DFT results

Calculations on the recoil ejection of Ga from the surface of reconstructed clean β-Ga$_{2}$O$_{3}$(010) (individual trajectory of gallium recoiling perpendicularly outward from 0.29 Å below the slab's highest atom, initial kinetic energy 14.6 eV, 4 Ga–O bonds to the surface, 0 K, 1.37 nm² cell) with r2SCAN molecular dynamics yield an instantaneous E$_{k}$ of Ga in the surface-normal direction at 8.51 fs of 13.02 eV, an instantaneous E$_{k}$ of Ga in the surface-normal direction at 18 fs of 9.90 eV, an instantaneous E$_{k}$ of Ga in the surface-normal direction at 26.99 fs of 8.03 eV, an instantaneous E$_{k}$ of Ga in the surface-normal direction at 38.98 fs of 6.65 eV, an instantaneous E$_{k}$ of Ga in the surface-normal direction at 51.81 fs of 5.97 eV and an instantaneous E$_{k}$ of Ga in the surface-normal direction at 63.22 fs of 5.11 eV.
Calculations on the recoil ejection of Ga from the surface of clean GaAs(110) (single trajectory, 6.752 eV given to the Ga 0.66 Å lower than the top atom of the slab (3 Ga-As bonds to the surface), directed 25° off the outward normal along a random unobstructed azimuth, 1.35 nm² lateral cell, 0 K) with r2SCAN molecular dynamics yield an instantaneous E$_{k}$ of Ga in the surface-normal direction at 13.66 fs of 4.88 eV, an instantaneous E$_{k}$ of Ga in the surface-normal direction at 27.91 fs of 3.75 eV, an instantaneous E$_{k}$ of Ga in the surface-normal direction at 44.15 fs of 3.07 eV, an instantaneous E$_{k}$ of Ga in the surface-normal direction at 61.7 fs of 2.71 eV, an instantaneous E$_{k}$ of Ga in the surface-normal direction at 80.5 fs of 2.28 eV and an instantaneous E$_{k}$ of Ga in the surface-normal direction at 104.86 fs of 1.76 eV.